Calculated properties

| Formula | System | Theory | Remark | Quadrupole coupling C_Q of ¹⁷O [MHz] |
|---|---|---|---|---|
| amorphous InGaZnO4 | O atom (bonded to 1 In, 1 Ga and 1 Zn; 2.44 Å from the defect) at an O vacancy (charge 0; the missing O was bonded to 2 Ga and 1 Zn; nearest metals Ga at 1.4 Å, Ga at 1.5 Å, Zn at 2.8 Å, In at 2.9 Å and In at 3.4 Å) | HSE06 on r²SCAN geometries | such values missed their lab check; a learned potential made the glass; includes a lasting rearrangement of the glass | 5.98 |